{"compound": "diffusion of the As interstitial or interstitialcy along the Σ13 (510)[001] symmetric tilt grain boundary in diamond-cubic Si", "system": "charge 0", "method": "HSE06 hybrid DFT", "remark": "not checked against measurements", "segregation energy from the same defect in bulk Si (negative if bound) [eV]": -2.25}